Calculated properties

Within r2SCAN with the RPA's correction, a neutral N vacancy in LiSr4B3N6 in Im-3m is found to have a formation energy of a neutral N vacancy including the random phase approximation correction of 3.65 eV.
The (01-15) surface of Cr5Al2C3 in R-3m was studied in r2SCAN, where its E_surf equals 1.9 J m⁻².
Within derived from HSE06, and from the study of self-trapping (r2SCAN, with the carrier's self-interaction removed), with any spin-orbit correction, ScB3O6 in Ibam, #72 is found to have a calculated E_g (incl. any SOC shift) − STH level depth of 3.57 eV.
Zr2TiN2 in C2/m, #12 was studied in r2SCAN, where its energy cost of the most favourable interchange of two atoms of different species equals 0.80 eV.
Cd on Ge's site in Be2Ge2As3P in C2 was studied in a hydrogen-like model (on r2SCAN's band mass) (remark: a hydrogen-like estimate), where its acceptor level position above E_v equals 0.04 eV and its deepest defect transition level, from the nearer of the VBM and CBM equals 0.14 eV.
Within r2SCAN, Rb2Ti4O9 in C2/m is found to have a modulus of rigidity of 37 GPa and a modulus of elasticity in tension of 95 GPa.
TiRhSn in F-43m, #216 was studied in PBEsol, where its calculated density equals 7.88 g/cm³, its formation energy ΔE_cp relative to the most competing phases equals 97 meV/atom and its total DOS at the Fermi energy equals 1.84 per eV per atom.
Ti3Pd7 in P4/mmm, #123 was studied in r2SCAN, where its calculated density equals 9.72 g/cm³, its formation energy ΔE_cp relative to the most competing phases equals 57 meV/atom, its energy of cohesion equals 4.87 eV atom⁻¹ and its total DOS at the Fermi energy equals 0.46 per eV per atom.
luzonite-type InGa3As4 was studied in r2SCAN, where its bulk modulus K equals 68 GPa.
The (130) surface of BaDyCuTe3 in Cmcm was studied in r2SCAN+rVV10, where its E_surf equals 0.5 J m⁻².
Within r2SCAN, the (104) surface of Tc3FeGa4 in P4/mmm is found to have a work function of 4.5 eV.
Within r2SCAN, Pr3CoC4 in C2/m, #12 is found to have a ΔH_f of -0.3 eV atom⁻¹.
Within r2SCAN+rVV10, the (010) surface of Rb2CO3 in P21/c is found to have an E_surf of 0.4 J m⁻².
Within r2SCAN, fcc La in Fm-3m, #225 is found to have a calculated density of 6.25 g/cm³, a formation energy ΔE_cp relative to the most competing phases of 12 meV/atom, an energy of cohesion of 3.92 eV atom⁻¹ and a total DOS at the Fermi energy of 1.97 per eV per atom. When it is measured, the density is 6.15 g/cm³ (fcc, 293 K). When La (P63/mmc) is measured, the cohesive energy is 103 kcal/mol.
Within HSE06, Gd16Bi15AlO48 in R3, #146 is found to have a calculated E_g (with SOC) of 3.55 eV.
Within r2SCAN, LiTa11Si24 in C2, #5 is found to have a modulus of rigidity of 142 GPa and a modulus of elasticity in tension of 339 GPa.
SrAlSiH in P3m1, #156 was studied in r2SCAN, where its calculated density equals 3.12 g/cm³, its formation energy ΔE_cp relative to the most competing phases equals -54 meV/atom and its energy of cohesion equals 3.62 eV atom⁻¹.
Within HSE06, KYTe2 in R-3m, #166 is found to have a calculated minimum direct band gap of 3.03 eV and a calculated E_g (with SOC) of 1.66 eV.
Within r2SCAN, ZrNb2C3 in C2/m, #12 is found to have a ΔH_f of -0.8 eV atom⁻¹.
Within r2SCAN, K4UO5 in P-1, #2 is found to have a calculated density of 4.39 g/cm³, a formation energy ΔE_cp relative to the most competing phases of -42 meV/atom and an energy of cohesion of 4.78 eV atom⁻¹.
Within r2SCAN, a neutral carbon vacancy defect in Hf2Nb2C3 in R-3m, #166 is found to have a change in net spin moment caused by a single vacancy of 0.00 μ_B.
Within r2SCAN+rVV10, Mg3MoN4 in Pmn21, #31 is found to have a weighted surface energy of the Wulff shape of 1.60 J m⁻² and an ECS flatness of 1.16.
Within r2SCAN, Tm2AgIn in P4/mmm, #123 is found to have a bulk modulus K of 73 GPa.
Within r2SCAN, a vanadium interstitial defect in PtN2 in Pa-3, #205 (remark: with the framework broken) is found to have an E_bind (single V interstitial) of -7.58 eV.